At the HSE06 hybrid DFT level, H substituting for S in free-standing monolayer 2H-MoS2 (remark: not checked against measurements) shows a formation energy when neutral (from H2 gas and α-S) of 2.54 eV.
According to HSE06 hybrid DFT, K_ad on free-standing ML 2H-WSe2 (remark: depends on the cell's size; not checked against measurements) has a formation energy when neutral (from bcc K) of -0.06 eV.